Computed values

crystal & space group & case & method & remark & result \\
\hline
orthorhombic AgMo$_{3}$ & Cmmm & neutral vacancy on the Ag sublattice (V$_\text{Ag}$), 36-atom supercell, Mo-rich conditions & PBEsol & - & formation energy 2.2 eV \\
rhombohedral Sc$_{4}$C$_{2}$F & R$\bar{3}$m & neutral F self-interstitial (F$_\text{i}$), supercell size: 28 atoms, reference: pure elements & SG4 & doubtful: it includes the strain energy of another functional's geometry & formation energy -5.9 eV \\
hexagonal WV$_{2}$B$_{6}$ & P6/mmm & - & r2SCAN & - & a-axis length 5.228 Å; lattice parameter c 3.091 Å \\
IrPtSi & F-43m & (110) surface, 6.0 Å film & r2SCAN & - & γ$_{surf}$ 2.2 J m-2 \\
monoclinic Ni$_{4}$PtCoFe$_{6}$ & Cm & neutral Pt on the Ni site (Pt$_\text{Ni}$) (site 3 of 4), supercell of 36 atoms & r2SCAN+rVV10 & - & electronic DOS in a window of about ±0.4 eV centered on the Fermi energy 0.710 states/eV per atom; near-E$_{F}$ spin polarization -63.19 %; M$_{tot}$ per cell 65.89 μB; maximum site-projected spin moment 3.045 μB \\
tetragonal TaBa$_{2}$S$_{2}$Se$_{2}$ & I4/mmm & neutral vacancy on the Se sublattice (V$_\text{Se}$), supercell size: 35 atoms, reference: pure elements & HSE06 & doubtful: it includes the strain energy of another functional's geometry & formation energy 3.3 eV \\
Ca6ZnAl & I4/mmm & (100) surface, 10.5 Å film & WC & - & WF 1.9 eV \\
trigonal TaSi$_{2}$ & P3$_{1}$12 & Be-for-Si substitution (Be$_\text{Si}$), site fraction 1/18 & r2SCAN+SOC & - & substitution energy 0.4 eV \\
tetragonal Ga$_{2}$Sc$_{4}$O(100) & I4/mmm & 10.4 Å thick layer & r2SCAN+D3(BJ)-ATM & - & electronic DOS in a window of about ±0.2 eV centered on the Fermi energy 0.689 states/eV per atom \\
Hf3ZrN2 & C2/m & F substituting for N (next to 4 Hf and 2 Zr), 1 in 12 & PBEsol & - & substitution energy 0.6 eV \\
monoclinic ordered TaSe$_{0.75}$S$_{1.25}$ & Cm & - & SCAN+rVV10 & - & atomic volume 21 Å³ per atom \\
monoclinic ordered ZnS$_{0.25}$Se$_{0.75}$(010) & Cm & 5.9 Å thick layer & HSE06 & - & conduction band minimum below the vacuum level 3.3 eV \\
3R β-CuCNS & R3m & V substituting for Cu, 12.5% V & PBEsol+SOC & - & M$_{tot}$ per cell 4.001 μB; maximum site-projected spin moment 2.707 μB; largest magnitude of the atomic orbital moment μ$_{L}$ 0.104 μB \\
Au2AgZn4 & R-3m & (10-11) surface, 7.4 Å film & HSEsol & - & electronic DOS in a window of about ±0.2 eV centered on the Fermi energy 0.273 states/eV per atom \\
monoclinic Li$_{4}$SeO$_{5}$(001) & C2/c & 3.9 Å thick layer & HSE06 & - & calculated direct gap E$_{g}$,dir 4.982 eV \\
tetragonal La$_{4}$SbTe$_{7}$ & P$\bar{4}$m2 & neutral vacancy on the La sublattice (V$_\text{La}$) (next to 9 Te), supercell of 24 atoms & r2SCAN & doubtful & electronic DOS in a window of about ±0.4 eV centered on the Fermi energy 0.359 states/eV per atom \\
hexagonal PdLaP & P6$_{3}$/mmc & Pt-for-Pd substitution (Pt$_\text{Pd}$), site fraction 1/8 & HSE06 & doubtful: it includes the strain energy of another functional's geometry & substitution energy -0.2 eV \\
cubic AuBa$_{2}$As & Fm$\bar{3}$m & - & PBE0-1/3 & - & bulk modulus B 38 GPa \\
rhombohedral Mo$_{4}$V & R$\bar{3}$m & Nb-for-vanadium substitution (Nb$_\text{V}$), site fraction 1/7 & r2SCAN & - & a-axis length 4.421 Å; lattice parameter c 13.53 Å; mean dopant–neighbour distance over the 8 closest atoms 2.738 Å; atomic volume change ΔΩ/Ω$_{0}$ 0.895 % \\
Zr3O2 & R-3c & (10-11) surface, 11.5 Å film & r2SCAN+D3(BJ) & - & γ$_{surf}$ 2.1 J m-2 \\
triclinic CdCu$_{2}$SiSe$_{2}$Te$_{2}$ & P1 & - & r2SCAN & - & calculated E$_{gap}$ 0.7 eV \\
tetragonal Ni$_{5}$AsTe$_{2}$ & I4/mmm & - & rev-vdW-DF2 & - & calculated E$_{gap}$ 0.0 eV \\
ZnVO3 & Cmcm & - & CHGNet 0.3.0 (machine-learned potential) & - & atomic volume 15 Å³ per atom \\
Ti3AlC2 & P63/mmc & Mg substituting for Ti (6-fold site), 1 in 24 & HSE06 & doubtful: it includes the strain energy of another functional's geometry & substitution energy 3.9 eV \\
monoclinic AlSb(010) & Cm & 9.6 Å thick layer & PET-MAD-S 1.6 (machine-learned potential) & - & γ$_{surf}$ 0.2 J m-2 \\
monoclinic VLi$_{6}$SbO$_{8}$ & P2 & - & PBEsol & - & E$_{form}$ -2.2 eV atom⁻¹ \\
monoclinic VNbSb$_{4}$(010) & Cm & 7.2 Å thick layer & vdW-DF2 & - & electronic DOS in a window of about ±0.2 eV centered on the Fermi energy 0.636 states/eV per atom \\
tetragonal ZrBa$_{2}$S$_{2}$Te$_{2}$ & I4/mmm & neutral interstitial He (He$_\text{i}$), supercell size: 35 atoms, reference: pure elements & HSE06 & - & formation energy 0.6 eV \\
triclinic Pt$_{4}$SSe$_{4}$Te$_{3}$ & P1 & Bi-for-Pt substitution (Bi$_\text{Pt}$) (next to 1 S, 1 Se and 4 Te), site fraction 1/8 & rVV10 & - & electronic DOS in a window of about ±0.4 eV centered on the Fermi energy 0.336 states/eV per atom \\
Mg2Ti3AlS8 & R-3m & Au substituting for Mg, 1 in 4 & PBEsol & - & substitution energy 2.1 eV \\
cubic CoCr$_{2}$Ge & F$\bar{4}$3m & - & r2SCAN & doubtful & electronic DOS in a window of about ±0.4 eV centered on the Fermi energy 0.489 states/eV per atom; near-E$_{F}$ spin polarization 86.58 %; maximum site-projected spin moment 2.820 μB \\
monoclinic Ni$_{2}$Hf$_{2}$Si$_{3}$ & P2$_{1}$/m & As-for-Si substitution (As$_\text{Si}$) (3-fold site), site fraction 1/12 & HSE12 & - & electronic DOS in a window of about ±0.4 eV centered on the Fermi energy 0.246 states/eV per atom \\